Calculated properties

Task: estimate the r2SCAN+U result for V₂Si₂O₇ in Fd-3m, No. 227.
Answer: magnetic moment 0.4 μB/atom